[transition-state theory on r²SCAN+rVV10 with PBEsol's prefactor] Sb adatom at a close-packed Nb(110) step (remark: this method missed its lab check on barriers; the slab's magnetism may be an artefact): periphery-diffusion hopping rate per path along the foot of the step at 25 °C = 140 s⁻¹, periphery-diffusion hopping rate per path along the foot of the step at 100 °C = 16000 s⁻¹, periphery-diffusion hopping rate per path along the foot of the step at 250 °C = 3.4e+06 s⁻¹, periphery-diffusion hopping rate per path along the foot of the step at 400 °C = 6.7e+07 s⁻¹
[transition-state theory on RPBE with PBEsol's prefactor] isolated Mg adatom at the B-type step (triangular microfacet) on Pt(111) (remark: the same calculation in r2SCAN+rVV10 missed its lab check on barriers; the program warned about an electronic state): periphery-diffusion hopping rate per path along the foot of the step at 25 °C = 6.4e+08 s⁻¹, periphery-diffusion hopping rate per path along the foot of the step at 100 °C = 3.4e+09 s⁻¹, periphery-diffusion hopping rate per path along the foot of the step at 250 °C = 2.2e+10 s⁻¹, periphery-diffusion hopping rate per path along the foot of the step at 400 °C = 6.2e+10 s⁻¹
[transition-state theory on r²SCAN+rVV10] a single Ag adatom at an A step (with a square microfacet) of Cu(111) (remark: this method missed its lab check on barriers): periphery-diffusion hopping rate per path along the foot of the step at 25 °C = 6.5e+08 s⁻¹, periphery-diffusion hopping rate per path along the foot of the step at 100 °C = 3.4e+09 s⁻¹, periphery-diffusion hopping rate per path along the foot of the step at 250 °C = 2.2e+10 s⁻¹, periphery-diffusion hopping rate per path along the foot of the step at 400 °C = 6.3e+10 s⁻¹
[transition-state theory on r²SCAN+rVV10] single Zn adatom at a type-A step edge (square microfacet) of Re(0001) (remark: this method missed its lab check on barriers): periphery-diffusion hopping rate per path along the foot of the step at 25 °C = 7000 s⁻¹, periphery-diffusion hopping rate per path along the foot of the step at 100 °C = 430000 s⁻¹, periphery-diffusion hopping rate per path along the foot of the step at 250 °C = 4.8e+07 s⁻¹, periphery-diffusion hopping rate per path along the foot of the step at 400 °C = 6.5e+08 s⁻¹
[transition-state theory on RPBE with r²SCAN+rVV10's prefactor] Rh adatom at a close-packed Al(100) step (remark: the same calculation in r2SCAN+rVV10 missed its lab check on barriers; the adatom is metastable, as it's lower once it enters or rearranges the surface; the prefactor is assumed, and may be tenfold off): periphery-diffusion hopping rate per path along the foot of the step at 25 °C = 34 s⁻¹, periphery-diffusion hopping rate per path along the foot of the step at 100 °C = 5000 s⁻¹, periphery-diffusion hopping rate per path along the foot of the step at 250 °C = 1.5e+06 s⁻¹, periphery-diffusion hopping rate per path along the foot of the step at 400 °C = 3.6e+07 s⁻¹
[transition-state theory on PBEsol] isolated Sb adatom at the B-type step (triangular microfacet) on Pd(111) (remark: the same calculation in r2SCAN+rVV10 missed its lab check on barriers; the program warned about an electronic state): periphery-diffusion hopping rate per path along the foot of the step at 25 °C = 110 s⁻¹, periphery-diffusion hopping rate per path along the foot of the step at 100 °C = 13000 s⁻¹, periphery-diffusion hopping rate per path along the foot of the step at 250 °C = 2.8e+06 s⁻¹, periphery-diffusion hopping rate per path along the foot of the step at 400 °C = 5.7e+07 s⁻¹